Computed values

Q: What does HSE06 give for Cs3NaW2O8 (P-3m1)?
A: The computed E_g is 6.5 eV.

Q: What does r2SCAN give for RbTa(PO4)2 (R-3)?
A: The computed E_g is 4.3 eV.

Task: estimate the HSE06 result for Ba3FeN3 (P63/m).
Answer: computed E_g 0.3 eV

Task: estimate the PBE result for Pb3WO6 (Cmc21).
Answer: computed E_g 2.8 eV

Task: estimate the PBE result for Mg(OH)Cl (P6_3mc) (NSP calculation).
Answer: computed E_g 4.1 eV

Q: What does HSE06 give for Cu2HgSiS4 (I-4)?
A: The computed E_g is 2.0 eV.

Task: estimate the r2SCAN result for K2MgCd7 (I4/mmm).
Answer: computed E_g 0.0 eV

Task: estimate the r2SCAN+rVV10 result for K2MgNi3O8 (C2/m).
Answer: computed E_g 1.2 eV

Task: estimate the r2SCANh result for Pb2IClF2 (P4mm).
Answer: computed E_g 3.4 eV

Task: estimate the HSE06 result for CsLiCl2 (P4/nmm).
Answer: computed E_g 6.5 eV

Q: What does HSE06 give for BiCuSe2 (Pnma)?
A: The computed E_g is 1.0 eV.

Q: What does HSE06 give for Li4GeO4 (P-1)?
A: The computed E_g is 5.9 eV.